First-principles data

[r²SCAN+U] double perovskite Ca2FeO6Re: enthalpy of formation = -2.49 eV atom⁻¹